Relaxed structures from a DFT study of B on S's site in Ge4Se3S (P-1)

They can include metastable forms and reference structures, such as a clean host or a free molecule. Learned potentials proposed many of the starting structures, and made any amorphous part.

A periodic cell (BGe32S7Se24, charge +3), relaxed in DD-RSH-CAM:
64
Lattice="-11.7588 0.0165 -0.0215 3.5389 -2.9523 -10.8487 -3.7098 -11.5476 0.0072" pbc="T T T"
Ge -5.963 -13.389 -9.597
Ge -6.896 -7.615 -9.575
Ge -11.792 -13.467 -9.503
Ge -3.436 -10.647 -9.45
Ge -4.608 -4.719 -9.47
Ge -9.33 -10.713 -9.411
Ge -1.118 -7.562 -9.432
Ge 1.323 -4.775 -9.384
Se -5.979 -10.865 -9.252
Se -3.537 -8.055 -9.307
Se -8.455 -13.777 -9.182
Se -2.542 -13.826 -9.218
Se -0.105 -10.947 -9.195
Se -7.101 -5.112 -9.195
Se -1.219 -5.087 -9.213
Se -9.385 -8.115 -9.15
S -8.891 -10.925 -7.06
S -3.019 -10.932 -7.081
Se -6.524 -8.015 -7.066
Se -1.805 -2.182 -7.078
Se -0.693 -8.003 -7.038
S -4.073 -5.168 -7.025
S -10.005 -5.102 -7.034
Se -7.703 -2.227 -6.971
Ge -1.726 -4.692 -6.758
Ge -8.877 -13.323 -6.672
Ge -2.979 -13.345 -6.691
Ge -6.482 -10.575 -6.745
Ge -0.638 -10.602 -6.706
Ge -4 -7.618 -6.73
Ge -7.613 -4.751 -6.733
Ge -10.012 -7.451 -6.57
Ge -5.015 -4.211 -4.613
Ge -7.824 -7.054 -4.38
Ge -0.324 -3.927 -4.336
Ge -4.452 -9.745 -4.165
Ge -2.188 -6.963 -4.176
Ge -3.049 -1.304 -4.188
Ge -10.373 -9.757 -4.138
Se -11.48 -6.372 -3.961
Ge -9.078 -1.432 -3.973
Se -5.313 -6.665 -3.91
Se -10.331 -12.305 -3.787
Se -4.293 -12.265 -3.814
S -7.962 -9.4 -3.82
S -2.068 -9.337 -3.786
S -2.763 -3.694 -3.735
B -9.52 -2.666 -2.153
Se -8.414 -6.316 -1.877
Se -5.753 -3.593 -1.831
Se -11.366 -3.455 -1.839
Se -4.982 -9.443 -1.667
Se -10.876 -9.158 -1.666
Se -3.568 -0.738 -1.688
Ge -8.051 -3.972 -1.574
Se -2.479 -6.681 -1.533
Ge -10.942 -6.608 -1.467
Se -9.501 -0.727 -1.455
Ge -7.487 -9.773 -1.441
Ge -13.39 -9.322 -1.433
Ge -5.035 -6.939 -1.344
Ge -6.023 -1.102 -1.337
Ge -0.299 -1.02 -1.299
Ge -2.536 -4.397 -0.318

A periodic cell (BGe32S7Se24, charge +2, net moment 1 μB), relaxed in DD-RSH-CAM with forces of up to 0.15 eV/Å left:
64
Lattice="-11.7588 0.0165 -0.0215 3.5389 -2.9523 -10.8487 -3.7098 -11.5476 0.0072" pbc="T T T"
Ge 1.097 -4.601 -10.232
Ge -5.851 -13.432 -9.572
Ge -11.674 -13.307 -9.582
Ge -3.401 -10.687 -9.477
Ge -0.92 -7.656 -9.47
Ge -9.336 -10.331 -9.415
Ge -7.057 -7.579 -9.421
Ge -4.545 -4.774 -9.408
Se -1.206 -5.126 -9.29
Se -8.325 -13.804 -9.228
Se -2.423 -13.761 -9.214
Se -5.935 -10.906 -9.245
Se -3.472 -8.123 -9.165
Se -7.071 -5.06 -9.16
Se -0.066 -10.818 -9.116
Se -9.483 -7.845 -9.035
Se -7.483 -2.113 -7.061
S -2.991 -11.043 -7.039
S -8.815 -10.846 -7.045
S -4.022 -5.134 -7.036
Se -1.733 -2.245 -7.023
Ge -3.034 -13.388 -6.855
Se -6.538 -7.948 -6.95
Se -0.76 -7.905 -6.915
Ge -1.622 -4.809 -6.757
Ge -8.717 -13.218 -6.708
Ge -6.448 -10.499 -6.73
Ge -12.389 -10.506 -6.587
Ge -4.046 -7.504 -6.595
S -9.726 -4.648 -6.552
Ge -7.318 -4.611 -6.648
Ge -10.14 -7.238 -6.07
B -10.095 -3.212 -5.376
Ge -9.047 -1.324 -4.641
Ge -10.111 -9.869 -4.199
Ge 0.002 -3.956 -4.193
Ge -4.377 -9.763 -4.109
Ge -7.811 -7.015 -4.11
Ge -2.085 -6.996 -4.135
Ge -3.145 -1.227 -4.124
Ge -5.475 -3.979 -4.028
Se -10.157 -12.413 -3.891
Se -4.334 -12.328 -3.873
S -7.749 -9.413 -3.756
S -1.981 -9.392 -3.84
Se -5.331 -6.541 -3.812
Se -11.329 -6.41 -3.834
S -3.099 -3.6 -3.72
Se -9.406 -0.887 -1.986
Se -10.723 -9.449 -1.742
Se -11.753 -3.615 -1.745
Se -4.846 -9.402 -1.589
Se -8.298 -6.555 -1.594
Se -2.408 -6.516 -1.599
Se -3.622 -0.661 -1.586
Ge -13.229 -9.912 -1.535
Se -5.901 -3.648 -1.512
Ge -7.382 -9.626 -1.358
Ge -2.515 -4.007 -1.357
Ge -0.074 -1.118 -1.425
Ge -4.912 -6.877 -1.277
Ge -6.184 -1.121 -1.338
Ge -10.755 -6.948 -1.219
Ge -8.189 -4.227 -0.511

A periodic cell (BGe32S7Se24, net moment 1 μB), relaxed in DD-RSH-CAM:
64
Lattice="-11.7588 0.0165 -0.0215 3.5389 -2.9523 -10.8487 -3.7098 -11.5476 0.0072" pbc="T T T"
Ge -6.957 -7.688 -9.586
Ge -11.812 -13.39 -9.542
Ge -5.876 -13.446 -9.527
Ge -1.089 -7.642 -9.473
Ge -4.496 -4.854 -9.466
Ge -9.327 -10.595 -9.443
Ge -3.419 -10.562 -9.398
Ge 1.351 -4.805 -9.402
Se -7.029 -5.153 -9.26
Se -8.381 -13.846 -9.246
Se -5.947 -10.909 -9.236
Se -9.46 -8.067 -9.201
Se -3.589 -8.032 -9.187
Se -1.167 -5.111 -9.163
Se -2.511 -13.807 -9.147
Se -0.091 -10.923 -9.117
S -8.831 -10.974 -7.084
Se -6.541 -8.005 -7.053
S -9.9 -5.158 -7.074
S -4.093 -5.144 -7.063
S -3.028 -10.911 -7.005
Se -0.68 -7.947 -6.955
Se -7.53 -2.357 -6.986
Se -1.765 -2.201 -7.008
Ge -7.503 -4.922 -6.776
Ge -6.46 -10.549 -6.741
Ge -9.917 -7.555 -6.688
Ge -4.025 -7.549 -6.695
Ge -1.707 -4.752 -6.652
Ge -4.978 -1.831 -6.744
Ge -2.968 -13.311 -6.641
Ge -0.664 -10.52 -6.593
Ge -8.614 -1.414 -4.737
Ge -10.182 -9.711 -4.195
Ge -7.887 -6.935 -4.186
Ge -1.945 -6.859 -4.166
Ge -4.343 -9.743 -4.146
Ge -5.47 -3.953 -4.105
Ge -3.129 -1.171 -4.137
Ge -11.251 -3.509 -3.974
Se -10.048 -12.238 -3.89
S -1.945 -9.352 -3.898
Se -11.231 -6.301 -3.874
Se -4.323 -12.301 -3.772
S -7.817 -9.336 -3.814
Se -5.382 -6.499 -3.82
S -3.1 -3.59 -3.781
B -9.336 -2.731 -3.259
Se -9.494 -1.052 -1.875
Ge -13.256 -9.893 -1.657
Se -10.781 -9.358 -1.722
Se -8.384 -6.376 -1.731
Ge -8.5 -3.851 -1.654
Se -4.863 -9.374 -1.633
Se -2.46 -6.506 -1.635
Se -6.015 -3.559 -1.62
Se -12.036 -3.539 -1.56
Se -3.567 -0.668 -1.626
Ge -7.395 -9.685 -1.433
Ge -10.886 -6.781 -1.429
Ge -2.75 -3.966 -1.399
Ge -6.098 -1.032 -1.353
Ge -4.953 -6.86 -1.317
Ge -0.217 -1.069 -1.24

A periodic cell (BGe32S7Se24, charge -1), relaxed in DD-RSH-CAM with forces of up to 0.11 eV/Å left:
64
Lattice="-11.7588 0.0165 -0.0215 3.5389 -2.9523 -10.8487 -3.7098 -11.5476 0.0072" pbc="T T T"
Ge -6.968 -7.586 -9.685
Ge -4.559 -4.797 -9.554
Ge -11.767 -13.482 -9.477
Ge -5.885 -13.44 -9.526
Ge -9.316 -10.531 -9.454
Ge -1.053 -7.691 -9.505
Ge -3.404 -10.593 -9.406
Se -7.046 -5.11 -9.327
Ge 1.431 -4.798 -9.31
Se -8.388 -13.794 -9.231
Se -2.493 -13.819 -9.157
Se -0.062 -10.952 -9.172
Se -5.929 -10.911 -9.238
Se -3.56 -8.056 -9.244
Se -9.471 -7.984 -9.242
Se -1.101 -5.155 -9.238
S -8.851 -10.904 -7.093
Se -6.534 -7.944 -7.122
S -4.08 -5.154 -7.15
S -2.99 -10.935 -7.031
Se -0.649 -8.01 -6.998
Se -1.753 -2.238 -7.026
S -10.06 -5.109 -6.931
Se -7.647 -2.143 -6.95
Ge -4.029 -7.538 -6.765
Ge -8.821 -13.323 -6.717
Ge -12.36 -10.549 -6.675
Ge -6.47 -10.466 -6.745
Ge -9.888 -7.51 -6.722
Ge -1.702 -4.797 -6.734
Ge -2.955 -13.345 -6.619
Ge -8.081 -4.323 -5.66
Ge -7.862 -6.955 -4.293
Ge -4.302 -9.864 -4.182
Ge -10.252 -9.729 -4.186
Ge -2.052 -6.962 -4.164
Ge -5.405 -3.972 -4.194
Ge -2.963 -1.19 -4.202
Ge -11.124 -3.988 -4.136
Ge -8.895 -1.378 -4.101
B -9.07 -3.487 -3.997
Se -10.195 -12.276 -3.874
S -7.862 -9.394 -3.888
Se -11.295 -6.49 -3.876
Se -5.379 -6.504 -3.876
S -1.935 -9.374 -3.799
S -2.998 -3.605 -3.839
Se -4.207 -12.346 -3.733
Se -8.363 -6.361 -1.827
Ge -8.639 -3.803 -1.847
Se -6.043 -3.591 -1.755
Se -10.732 -9.359 -1.68
Se -4.896 -9.387 -1.697
Se -11.812 -3.697 -1.662
Se -9.298 -0.719 -1.654
Se -3.527 -0.695 -1.707
Se -2.503 -6.486 -1.648
Ge -13.242 -9.709 -1.455
Ge -7.407 -9.714 -1.518
Ge -2.608 -3.937 -1.471
Ge -5.003 -6.874 -1.357
Ge -10.801 -6.809 -1.367
Ge -6.014 -1.092 -1.353
Ge -11.691 -1.254 -0.965

A periodic cell (BGe32S7Se24, charge -2, net moment 1 μB), relaxed in DD-RSH-CAM with forces of up to 0.10 eV/Å left:
64
Lattice="-11.7588 0.0165 -0.0215 3.5389 -2.9523 -10.8487 -3.7098 -11.5476 0.0072" pbc="T T T"
Ge -6.978 -7.585 -9.715
Ge -4.558 -4.802 -9.575
Ge -11.754 -13.468 -9.471
Ge -5.879 -13.449 -9.532
Ge -9.319 -10.522 -9.464
Ge -1.052 -7.696 -9.516
Ge -3.402 -10.603 -9.413
Se -1.112 -5.162 -9.255
Se -7.049 -5.109 -9.33
Ge 1.426 -4.811 -9.303
Se -8.378 -13.802 -9.228
Se -5.925 -10.919 -9.237
Se -0.069 -10.933 -9.204
Se -3.557 -8.071 -9.242
Se -9.477 -7.984 -9.238
Se -2.476 -13.828 -9.14
S -4.076 -5.16 -7.167
S -8.842 -10.892 -7.097
Se -6.538 -7.937 -7.141
S -2.98 -10.941 -7.033
Se -0.662 -8.024 -7.008
Se -1.745 -2.248 -7.034
Se -7.626 -2.113 -6.963
S -10.085 -5.121 -6.946
Ge -6.469 -10.451 -6.751
Ge -4.036 -7.536 -6.765
Ge -8.819 -13.309 -6.706
Ge -12.348 -10.574 -6.683
Ge -9.908 -7.504 -6.706
Ge -1.687 -4.806 -6.744
Ge 0.75 -1.794 -6.601
Ge -8.055 -4.336 -5.619
Ge -4.301 -9.859 -4.184
Ge -10.234 -9.764 -4.176
Ge -2.021 -6.969 -4.168
Ge -7.893 -6.939 -4.205
Ge -11.122 -3.943 -4.185
Ge -8.965 -1.372 -4.183
Ge -2.99 -1.17 -4.188
Ge -5.444 -3.944 -4.127
B -9.06 -3.484 -3.972
Se -10.172 -12.292 -3.883
S -7.846 -9.389 -3.874
Se -11.277 -6.512 -3.888
Se -5.396 -6.487 -3.864
Se -4.223 -12.339 -3.754
S -1.936 -9.377 -3.8
S -3.028 -3.583 -3.837
Ge -8.637 -3.817 -1.894
Se -8.358 -6.394 -1.752
Se -10.73 -9.382 -1.673
Se -4.88 -9.383 -1.696
Se -2.491 -6.464 -1.663
Se -11.816 -3.69 -1.67
Se -6.039 -3.59 -1.695
Se -9.309 -0.715 -1.668
Se -3.518 -0.691 -1.689
Ge -13.246 -9.734 -1.455
Ge -7.393 -9.713 -1.505
Ge -2.601 -3.913 -1.476
Ge -4.982 -6.869 -1.355
Ge -10.815 -6.831 -1.392
Ge -6.024 -1.078 -1.378
Ge -11.674 -1.262 -0.931

A periodic cell (BGe32S7Se24, charge -3), relaxed in DD-RSH-CAM:
64
Lattice="-11.7588 0.0165 -0.0215 3.5389 -2.9523 -10.8487 -3.7098 -11.5476 0.0072" pbc="T T T"
Ge -7.004 -7.524 -9.746
Ge -4.599 -4.804 -9.577
Ge -11.706 -13.468 -9.481
Ge -5.876 -13.461 -9.529
Ge -9.328 -10.502 -9.479
Ge -1.052 -7.712 -9.503
Ge -3.401 -10.614 -9.415
Se -1.131 -5.182 -9.278
Se -7.071 -5.078 -9.301
Ge 1.425 -4.862 -9.308
Se -2.438 -13.86 -9.169
Se -8.373 -13.8 -9.212
Se -5.923 -10.931 -9.232
Se -0.076 -10.921 -9.244
Se -3.553 -8.093 -9.217
Se -9.492 -7.972 -9.237
Se -6.55 -7.931 -7.152
S -4.06 -5.171 -7.174
S -8.837 -10.862 -7.104
S -2.95 -10.99 -7.043
Se -0.685 -8.055 -6.998
S -10.146 -5.129 -6.97
Se -1.716 -2.269 -7.041
Se -7.61 -2.061 -6.979
Ge -6.47 -10.428 -6.755
Ge -4.054 -7.532 -6.751
Ge -1.655 -4.831 -6.761
Ge -8.828 -13.269 -6.698
Ge -12.318 -10.647 -6.688
Ge -9.945 -7.487 -6.698
Ge 0.785 -1.84 -6.666
Ge -8.027 -4.35 -5.543
Ge -9.036 -1.373 -4.263
Ge -10.216 -9.79 -4.155
Ge -4.31 -9.821 -4.154
Ge -1.99 -6.961 -4.173
Ge -11.131 -3.888 -4.239
Ge -7.921 -6.916 -4.117
Ge -3.062 -1.135 -4.143
Ge -5.517 -3.909 -4.043
B -9.068 -3.466 -3.96
Se -10.134 -12.305 -3.877
Se -11.261 -6.54 -3.887
S -7.833 -9.377 -3.849
S -1.95 -9.36 -3.781
Se -5.42 -6.456 -3.838
S -3.096 -3.538 -3.819
Se -4.253 -12.319 -3.743
Ge -8.651 -3.823 -1.93
Se -10.732 -9.401 -1.656
Se -4.878 -9.359 -1.672
Se -8.357 -6.409 -1.677
Se -2.483 -6.421 -1.675
Se -11.848 -3.645 -1.691
Se -9.355 -0.692 -1.706
Se -6.063 -3.585 -1.617
Se -3.524 -0.67 -1.645
Ge -7.398 -9.689 -1.479
Ge -2.617 -3.875 -1.464
Ge -13.258 -9.738 -1.441
Ge -10.83 -6.848 -1.403
Ge -6.048 -1.061 -1.378
Ge -4.964 -6.837 -1.338
Ge 0 -1.202 -1.083

A periodic cell (BGe32S7Se24, charge -1), relaxed in DD-RSH-CAM:
64
Lattice="-11.7588 0.0165 -0.0215 3.5389 -2.9523 -10.8487 -3.7098 -11.5476 0.0072" pbc="T T T"
Ge -6.96 -7.596 -9.65
Ge -11.774 -13.469 -9.499
Ge -5.892 -13.447 -9.528
Ge -9.313 -10.54 -9.463
Ge -1.048 -7.689 -9.504
Ge -4.561 -4.801 -9.536
Ge -3.404 -10.598 -9.404
Se -7.056 -5.109 -9.337
Ge 1.415 -4.798 -9.323
Se -8.394 -13.803 -9.233
Se -2.498 -13.819 -9.153
Se -5.928 -10.916 -9.23
Se -0.067 -10.94 -9.205
Se -3.55 -8.064 -9.235
Se -9.46 -7.993 -9.245
Se -1.117 -5.156 -9.249
S -8.846 -10.898 -7.094
Se -6.535 -7.933 -7.106
S -4.092 -5.153 -7.143
S -2.985 -10.931 -7.026
Se -0.642 -8.017 -6.997
Se -1.768 -2.24 -7.029
Se -7.632 -2.129 -6.975
S -10.065 -5.122 -6.949
Ge -4.026 -7.535 -6.761
Ge -8.809 -13.312 -6.705
Ge -12.35 -10.569 -6.685
Ge -6.47 -10.463 -6.747
Ge -9.887 -7.526 -6.712
Ge -1.699 -4.796 -6.741
Ge -2.981 -13.328 -6.61
Ge -8.076 -4.328 -5.708
Ge -8.958 -1.336 -4.261
Ge -4.303 -9.858 -4.17
Ge -10.245 -9.738 -4.163
Ge -1.998 -6.996 -4.172
Ge -7.881 -6.931 -4.173
Ge -11.164 -3.962 -4.25
Ge -3.025 -1.153 -4.161
Ge -5.441 -3.945 -4.109
B -9.086 -3.467 -4.034
Se -10.164 -12.278 -3.889
Se -11.251 -6.535 -3.893
S -1.928 -9.403 -3.794
S -7.852 -9.332 -3.838
Se -5.384 -6.487 -3.833
S -3.068 -3.576 -3.804
Se -4.254 -12.343 -3.744
Ge -8.536 -3.887 -2.066
Se -10.731 -9.376 -1.658
Se -4.864 -9.389 -1.674
Se -2.458 -6.48 -1.659
Se -8.361 -6.379 -1.696
Se -11.774 -3.698 -1.723
Se -6.051 -3.567 -1.655
Se -9.308 -0.772 -1.725
Se -3.549 -0.67 -1.667
Ge -13.243 -9.779 -1.45
Ge -7.379 -9.694 -1.461
Ge -10.851 -6.818 -1.384
Ge -2.555 -3.939 -1.445
Ge -6.062 -1.024 -1.375
Ge -4.945 -6.881 -1.32
Ge -11.674 -1.277 -0.978

A periodic cell (BGe32S7Se24, charge +1, net moment 2 μB), relaxed in DD-RSH-CAM:
64
Lattice="-11.7588 0.0165 -0.0215 3.5389 -2.9523 -10.8487 -3.7098 -11.5476 0.0072" pbc="T T T"
Ge -6.956 -7.691 -9.567
Ge -11.814 -13.38 -9.54
Ge -5.881 -13.449 -9.526
Ge -1.089 -7.665 -9.479
Ge -4.506 -4.854 -9.474
Ge -9.324 -10.601 -9.425
Ge -3.434 -10.57 -9.42
Ge 1.354 -4.805 -9.401
Se -8.386 -13.846 -9.239
Se -2.519 -13.8 -9.185
Se -5.956 -10.916 -9.241
Se -9.463 -8.072 -9.191
Se -3.591 -8.041 -9.201
Se -7.033 -5.156 -9.245
Se -1.169 -5.127 -9.198
Se -0.087 -10.924 -9.072
S -8.825 -10.98 -7.073
S -9.911 -5.152 -7.073
S -4.096 -5.165 -7.073
S -3.05 -10.91 -7.012
Se -6.539 -8.016 -7.041
Se -0.681 -7.95 -6.952
Se -7.524 -2.373 -6.983
Se -1.758 -2.218 -7.009
Ge -7.514 -4.938 -6.765
Ge -2.96 -13.3 -6.706
Ge -6.451 -10.563 -6.74
Ge -9.917 -7.551 -6.696
Ge -4.025 -7.571 -6.71
Ge -1.721 -4.789 -6.71
Ge -4.964 -1.835 -6.74
Ge -0.702 -10.506 -6.578
Ge -8.599 -1.387 -4.812
Ge -4.361 -9.763 -4.157
Ge -10.165 -9.718 -4.247
Ge -7.873 -6.946 -4.208
Ge -1.995 -6.825 -4.177
Ge -5.443 -3.989 -4.147
Ge -3.133 -1.193 -4.138
Se -10.055 -12.238 -3.918
S -1.97 -9.326 -3.917
Se -11.25 -6.192 -3.883
S -7.812 -9.344 -3.829
Se -5.367 -6.527 -3.829
S -3.073 -3.615 -3.786
Ge -11.169 -3.533 -3.772
Se -4.346 -12.343 -3.741
B -9.246 -2.631 -3.182
Se -10.787 -9.305 -1.785
Se -8.379 -6.372 -1.75
Se -9.479 -1.013 -1.849
Ge -13.26 -9.816 -1.674
Se -6.005 -3.564 -1.662
Se -4.871 -9.391 -1.643
Se -2.461 -6.519 -1.63
Se -3.593 -0.679 -1.634
Ge -8.49 -3.848 -1.538
Ge -7.407 -9.691 -1.442
Ge -10.872 -6.748 -1.421
Ge -2.775 -3.988 -1.4
Se -12.031 -3.541 -1.445
Ge -6.111 -1.038 -1.375
Ge -4.965 -6.876 -1.324
Ge -0.211 -1.052 -1.209

A periodic cell (BGe32S7Se24, charge +1), relaxed in DD-RSH-CAM with forces of up to 0.10 eV/Å left:
64
Lattice="-11.7588 0.0165 -0.0215 3.5389 -2.9523 -10.8487 -3.7098 -11.5476 0.0072" pbc="T T T"
Ge -11.829 -13.39 -9.571
Ge -5.889 -13.435 -9.503
Ge -6.994 -7.691 -9.5
Ge -9.33 -10.589 -9.444
Ge -3.432 -10.55 -9.382
Ge -1.114 -7.644 -9.446
Ge -4.497 -4.839 -9.382
Ge 1.324 -4.808 -9.401
Se -8.394 -13.836 -9.204
Se -2.529 -13.802 -9.185
Se -5.956 -10.899 -9.217
Se -0.101 -10.919 -9.164
Se -9.491 -8.057 -9.182
Se -3.614 -8.02 -9.169
Se -7.045 -5.153 -9.201
Se -1.196 -5.114 -9.159
S -8.852 -10.959 -7.074
S -9.952 -5.138 -7.063
S -3.02 -10.917 -7.007
Se -6.551 -8.003 -6.977
S -4.09 -5.14 -6.997
Se -7.568 -2.324 -6.97
Se -1.76 -2.195 -6.989
Se -0.701 -7.95 -6.936
Ge -8.716 -13.35 -6.702
Ge -2.966 -13.315 -6.692
Ge -6.476 -10.561 -6.718
Ge -4.015 -7.556 -6.669
Ge -9.947 -7.539 -6.68
Ge -7.571 -4.872 -6.741
Ge -0.654 -10.523 -6.642
Ge -1.685 -4.747 -6.643
Ge -8.632 -1.328 -4.789
Ge -7.802 -6.996 -4.333
Ge -10.19 -9.675 -4.178
Ge -1.923 -6.902 -4.19
Ge -5.375 -4.001 -4.179
Ge -4.301 -9.772 -4.138
Ge -3.114 -1.168 -4.1
Ge 0.422 -3.454 -3.987
Se -10.054 -12.222 -3.895
S -1.916 -9.395 -3.887
Se -11.231 -6.335 -3.897
S -7.813 -9.349 -3.797
Se -5.334 -6.529 -3.811
Se -4.307 -12.339 -3.712
S -3.065 -3.588 -3.741
B -9.434 -2.628 -3.301
Ge -8.302 -3.948 -2.27
Se -8.411 -6.279 -1.753
Se -9.446 -1.146 -1.796
Ge -13.227 -9.935 -1.651
Se -10.763 -9.35 -1.693
Se -4.837 -9.395 -1.629
Se -2.429 -6.535 -1.631
Se -6.044 -3.523 -1.611
Se -3.589 -0.655 -1.594
Ge -10.956 -6.75 -1.462
Se -12.004 -3.593 -1.537
Ge -7.371 -9.677 -1.414
Ge -2.709 -4.014 -1.352
Ge -6.134 -0.955 -1.369
Ge -4.914 -6.889 -1.281
Ge -0.184 -1.131 -1.169
